Computed values

layered hexagonal (held flat) AlN with Hf on 6.25% of the cation sites and compensating vacancies on 2.08% of the cation sites, clamped to the wurtzite phase's (0001) plane at 0% biaxial strain, one quasi-random Al44Hf3N48 cell / LDA (remark: not checked against measurements) / energy relative to the wurtzite film: 323.2 meV per formula unit
β-Si₃N₄(0001) passivated by 6.0 NH₂ and 6.0 NH per nm², etch step (*N)SiF3 + HF(g) → *NH + SiF4(g) (HF breaking the last Si-N back bond; once the site has reacted with 2 HF; the site also has a dative bond), A = 1.50 nm² per surface cell / rev-vdW-DF2//r2SCAN+rVV10 (remark: r2SCAN+rVV10 missed its lab check on barriers; a higher saddle may lie on the way; other bonds change too; the by-product is still bonded; the reference surface relaxed to a lower form; the saddle covers only a later part of the step; the saddle covers only part of the step) / reverse barrier (from the adsorbed products): 1.39 eV
silicon (111) surface, initially bare with a (2×2) adatom and rest-atom structure, with 11.7 × 10¹⁴ F atoms/cm² adsorbed, A = 1.53 nm² per surface cell / rev-vdW-DF2//r2SCAN+rVV10 (remark: a rebuilt layer, which a real surface needn't reach; r2SCAN+rVV10 missed its lab check on level shifts) / shift of the vacuum level from the unmodified surface (against the potential deep in the slab): 1.62 eV
AlN(10-10), with one NH2 on each top Al and one H on each top N, band of the scissor of NH2 bonded to Al and Hf (one mode per cell) at the reacting site before the step N-H* + N-Hf(NH2)3* → (N)2Hf(NH2)2* + NH3 (earlier: HfCl4 binds at N-H and loses Cl as HCl, then NH3 replaces the grafted group's Cl with NH2, releasing HCl (three times)), 0.9 nm² cell / r2SCAN+rVV10 / share of the named motion in the band: 72 %
monoclinic HfO₂ (P2₁/c, monoclinic), N–Zr complex (N(O)–Zr(Hf)), charge +2, spin 1/2, on the O site with 3 Hf at a mean 2.08 Å, about C1 symmetry, nucleus: O with 1 Zr at 2.07 Å and 2 Hf at 2.08 to 2.15 Å, 2.62 Å from the atom with the most spin / PBEsol on HSE06 geometries / isotropic ¹⁷O hyperfine coupling a: -3.73 MHz / axial ¹⁷O hyperfine coupling b (A∥ = a + 2b): -6.61 MHz / quadrupole coupling eQVzz/h of ¹⁷O: 0.57 MHz / net spin on the atom (in its Voronoi cell): 0.044 electrons
wet-etch step hydrolysing the Si-H bond of SiH(GeH₃)₂-H (SiGe cluster model) with water and assisting NH₃, with 3 extra explicit water molecules and 1 M etchant, via an associative route / PBE0-D3(BJ)/SMD//B3LYP-D4 (remark: this method missed its lab check; rough, as its top isn't a saddle) / Gibbs energy barrier at 25 °C (largest rise from the reactants or any minimum reached first): 97.1 kJ/mol / log10 of the Eyring rate per bond in s⁻¹ (25 °C, 1 mol/L of etchant): -4.2
Al (Fm-3m), adsorbed atomic Cl on the (111) surface, unreconstructed, with the B step (close-packed, with a triangular microfacet), on the vicinal (332) surface with terraces 13.1 Å wide, one Cl per 8.5 Å of step, with Cl at the step, bonded to 2 Al of the step's edge / PBEsol (remark: not checked against measurements) / energy relative to its best terrace site: -0.32 eV
α-cristobalite SiO2(101) with 4.9 single silanols per nm², etch step (*O)3Si(NH2) + HCl(g) → (*O)3SiCl + NH3(g) (HCl replacing NH2), 1.63 nm² cell / RPBE//r2SCAN+rVV10 (remark: not checked against measurements; a proton is already shared or passed in the adsorbed state) / adsorption energy before reaction (negative if bound): -0.48 eV
N₂ interstitial in amorphous InGaZnO₄, mean over sites beside voids / HSE06 + transition-state theory with r2SCAN prefactors (remark: a learned potential made the glass; not checked against measurements; a lower hop is often missed; one hop doesn't show how mobile it is) / log10 of the lowest-barrier hop's rate per second (charge 0, N2 moves to another place, at 100 °C): -10.5 / log10 of the lowest-barrier hop's rate per second (charge 0, N2 moves to another place, at 250 °C): -4.0 / log10 of the lowest-barrier hop's rate per second (charge 0, N2 moves to another place, at 400 °C): -0.4
P on Si's site with added H near the SiO₂/Si(001) interface, model 3, distance from interface 1 into the Si: 7.7 Å / HISS (remark: one site in one model; shallow levels aren't counted; the passivant doesn't stay bonded at the defect; its depth differs with its charge) / stable charge with the Fermi level at the VBM of Si: 2 e / stable charge with the Fermi level at the CBM of Si: 0.00 e
bixbyite In₂O₃ (Ia-3, cubic), H–O complex (Hᵢ–Oᵢ), μ_tot(q = +1) = 0 μB, μ_tot(q = 0) = 1 μB, q = +1 in a metastable atomic configuration / r2SCAN (remark: one charge is never the lowest (negative U); one vibration describes it poorly; the host also self-traps holes; such barriers missed their lab check, and real ones can be far lower) / classical capture barrier from the configuration-coordinate curves (hole capture at charge 0): 0.40 eV
polar o-phase (Pca21) Hf₀.₅Zr₀.₅O₂ (001) film with 6 layers of metal ions and vacuum on both sides, polar along c, Hf and Zr alternating plane by plane, 1×2 supercell, 2 OH⁻ added to the positive end and 2 H⁺ added to the negative end of the polarization, 2 Ga replacing Hf and 1 missing O per 53 Å² cell, dopants placed in the outermost cation layer at the positive end / r2SCAN+rVV10 (remark: not checked against measurements) / mean effective coordination number of Ga: 4.15 / mean bond length of Ga: 1.911 Å / mean Bader charge of Ga: 1.90 e / shortest distance from Ga to Ga: 3.21 Å / shortest distance from Ga to O vacancy: 2.38 Å / mean change in the bond vectors far from the dopants: 0.01 Å
single Co adatom at a triangular-microfacet step edge (B step) on the (111) face of Ir / PBEsol (remark: the same calculation in r2SCAN+rVV10 missed its lab check on barriers) / hopping barrier on the upper terrace: 0.309 eV / hopping barrier along the step's foot: 0.545 eV / barrier for descending the step by a hop, from its upper edge: 0.358 eV / Ehrlich-Schwoebel barrier by a hop (descent saddle less terrace saddle): 0.112 eV / barrier for descending the step by exchange, from its upper edge: 0.781 eV / Ehrlich-Schwoebel barrier by exchange (descent saddle less terrace saddle): 0.536 eV
F-covered W(110) (14.2 F nm⁻², added to the bare surface), one impact of a neutral 25 eV Ar atom, at normal incidence, aiming point 0.1 Å from the highest-lying atom (F), impact line 0.08 Å from F 1.6 Å higher than the top and 1.37 Å from W at the top, slab temperature 0 K / r2SCAN molecular dynamics (remark: not checked against measurements; one trajectory, not a mean) / number of the slab's bonds left broken: 0.00
gas-phase conversion of SnClI to SnI₂ via protonolysis by HI with release of HCl / transition-state theory with Eckart tunneling on PBE0-D3(BJ)//ωB97X-D3(BJ) (remark: the same calculation in ωB97M-V missed its lab check on rates; overstated, as the saddle lies below the reactants) / log10 of the rate constant in cm³ molecule⁻¹ s⁻¹ (100 °C, high-pressure limit): -10.4 / log10 of the rate constant in cm³ molecule⁻¹ s⁻¹ (200 °C, high-pressure limit): -11.0 / log10 of the rate constant in cm³ molecule⁻¹ s⁻¹ (300 °C, high-pressure limit): -11.4 / log10 of the rate constant in cm³ molecule⁻¹ s⁻¹ (400 °C, high-pressure limit): -11.6
amorphous HfO2 on monolayer WSe2, O atom (bonded to 3 Hf at 2.00 to 2.20 Å; 1.1 Å from the defect's centre; 3.4 Å into the amorphous HfO2 from the interface) at an O vacancy (charge +2; 4.2 Å into the amorphous HfO2 from the interface) in a stack / PBEsol ΔSCF on HSE06+D3(BJ) geometries (remark: atoms' shifts narrowly missed their lab check; one small model of the interface; atoms move off their sites) / core-level O 1s binding-energy shift (relative to the same atom without the defect): 1.40 eV / initial-state part of the O 1s shift (relative to the same atom without the defect): 1.30 eV / final-state (screening) part of the O 1s shift (relative to the same atom without the defect): 0.10 eV
reaction MoHCp2* → MoCp2* + H* on Si-terminated Mo5Si3(110) / r2SCAN+rVV10//rev-vdW-DF2 (remark: the same calculation in rev-vdW-DF2 missed its lab check) / activation barrier from the adsorbed reactant: 0.65 eV
O-vacancy–N complex near the interface of non-crystalline Al₂O₃ on ZnO(11-20), at a depth of 0.5 Å in the ZnO from interface 1 / HSE06 (remark: one site in one model; this method missed its lab check) / isotropic N-14 hyperfine coupling of the atom with the most spin (charge state 0): 20.0 MHz
wet-chemical oxidation of the Ge–Ge bond in the germanium model GeH₂(GeH₃)-GeH₃ with aqueous H₂O₂ as the oxidant, 1 further explicit water, etchant at 1 mol/L, one-step oxidation / PBE0-D3(BJ)/SMD//B3LYP-D4 (remark: this method missed its lab check) / Gibbs energy of the reactant complex relative to the separated reactants (25 °C): 27.0 kJ/mol / Gibbs energy of the transition state relative to the separated reactants (2 Ge-O bonds form, Ge-Ge breaks and O-O breaks, 25 °C): 176.0 kJ/mol / Gibbs energy of the product complex relative to the separated reactants (25 °C): -313.5 kJ/mol
elementary step AlH₂* + NiCl₂* → AlH₂Cl* + NiCl* on Al-terminated NiAl(100) / harmonic transition-state theory on RPBE//rev-vdW-DF2 / log10 of the forward rate constant in s⁻¹ (200 °C, per site at unit coverages): 6.3 / log10 of the forward rate constant in s⁻¹ (300 °C, per site at unit coverages): 7.3 / log10 of the forward rate constant in s⁻¹ (400 °C, per site at unit coverages): 8.0
N vacancy decorated with 2 H atoms in the interfacial region of Si₃N₄ on the polar faces of GaN, amorphous Si₃N₄ on GaN(000-1) (N face), interface no. 2, 1.4 Å from the interface into the Si₃N₄ / TASK (remark: one site in one model; shallow levels aren't counted; the passivant doesn't stay bonded at the defect) / stable charge with the Fermi level at the VBM of GaN: 3 e / stable charge with the Fermi level at the CBM of GaN: 1 e
zinc-blende SiC, W incorporated on the Si sublattice, 3C polytype, charge 0, spin 1, about Td symmetry, nucleus: W with 4 C at 2.03 Å, part of the defect and with the most spin / r2SCAN on HSE06 geometries / net spin on the atom (in its Voronoi cell): 1.372 electrons
gas-phase formation of SnCl₃F and SiClF₃ from SnCl₄ and SiF₄ via ligand exchange / r2SCAN-D4//ωB97X-D3(BJ) (remark: not checked against measurements) / activation enthalpy at 298 K (from separated reactants, singlet path): 114.2 kJ/mol
a-InZnO (In:Zn = 5:1), In atom (bonded to 5 O; 2.86 Å from the defect) at an O vacancy holding two H (charge +2; as one H on metal and a hydroxyl; the missing O was bonded to 3 In; nearest metals In at 2.0 Å, In at 2.3 Å, In at 2.7 Å, Zn at 2.8 Å and In at 3.5 Å) / r2SCAN (remark: not checked against measurements; a learned potential made the glass; without the cell's charged background, about 0.2 eV higher per unit of positive charge; with the core hole its sign may differ) / initial-state In 1s binding-energy shift (relative to its element's mean in the defect-free film): 0.24 eV / initial-state In 1s binding-energy shift (relative to the same atom without the defect): 0.54 eV
gas-phase ligand exchange MoHCp(CO)3 + AlCl3 → MoCpCl(CO)3 + AlHCl2 / transition-state theory with Eckart tunneling on PBE0-D3(BJ)//ωB97X-D3(BJ) (remark: not checked against measurements) / log10 of the rate constant in cm³ molecule⁻¹ s⁻¹ (100 °C, high-pressure limit): -25.5 / log10 of the rate constant in cm³ molecule⁻¹ s⁻¹ (200 °C, high-pressure limit): -23.0 / log10 of the rate constant in cm³ molecule⁻¹ s⁻¹ (300 °C, high-pressure limit): -21.5 / log10 of the rate constant in cm³ molecule⁻¹ s⁻¹ (400 °C, high-pressure limit): -20.5
amorphous In-Ga-Zn oxide (In:Ga:Zn = 3:2:1), O atom (neighbours In at 2.02 Å (which has 4 O), In at 2.07 Å (5 O), In at 2.19 Å (5 O); 2.58 Å from the defect) at an O vacancy (charge +2; the missing O was bonded to 4 In; nearest metals In at 2.3 Å, In at 2.5 Å, In at 2.6 Å, In at 2.9 Å and In at 3.2 Å) / r2SCAN ΔSCF (remark: not checked against measurements; a learned potential made the glass; without the cell's charged background, about 0.2 eV higher per unit of positive charge) / core-level O 1s binding-energy shift (relative to its element's mean in the defect-free film): 0.38 eV
Pbca-ZrO₂ (antipolar orthorhombic polymorph), pinned to the (011) surface mesh of the polar phase at +1% biaxial strain, own lowest-energy film orientation / HSE06 on r2SCAN+rVV10 geometries (remark: not checked against measurements) / highest filled level relative to the polar Pca21 film's (aligned at the anions): -0.11 eV / lowest empty level relative to the polar Pca21 film's (aligned at the anions): -0.16 eV
post-reactive complex in the gas-phase reaction of HfH₂F₂ with H₂ to give HfH₃F and HF, spin-zero state / r2SCAN-D4//ωB97X-D3(BJ) (remark: not checked against measurements) / enthalpy at 298 K relative to the separated reactants: 213.4 kJ/mol
pristine (001) facet of C54-type TiSi₂, intact adsorbed SiH2, adsorbate coverage of 0.64 per nm² / r2SCAN on r2SCAN+rVV10 geometries (remark: the thin slab distorts; the surface is metastable, as it has a lower form) / work function with the adsorbate: 3.82 eV
bilayer of α-In2Se3-type Al2Se3 (fourfold side down) sliding from AbBcA BcCaB to AbBcA CaAbC stacking, bottom-up stacking notation, uppercase anions / r2SCAN+rVV10 (remark: not checked against measurements; rough, as the gap is nearly or fully closed; a change to the β form may be easier than sliding) / sliding barrier (out of AbBcA BcCaB stacking): 14.96 meV per unit cell / sliding barrier per area (out of AbBcA BcCaB stacking): 1.230 meV/Å² / sliding barrier (out of AbBcA CaAbC stacking): 12.07 meV per unit cell
c-BN, Sc–vacancy complex (Sc(B)–V(B)), ground-state configuration along the migration path / HSE06 (remark: not checked against measurements) / relaxation volume (charge -3, Fermi level at the valence band top): 15.8 Å³ / relaxation volume (charge -3, Fermi level at the conduction band bottom): 14.2 Å³
ruthenium oxide RuO₂ (P4₂/mnm, tetragonal), S at a vacancy trap on the O sublattice, S neighboring 3 Ru and 1 O, vacancy creation included, reference states: S₂(g) for added S, elemental oxygen for removed O / RPBE on rescaled r2SCAN geometries (remark: not checked against measurements; run without spin, though r2SCAN would give the crystal moments) / solution energy (without zero-point energy): 2.06 eV / solution energy (with zero-point energy from r2SCAN): 2.12 eV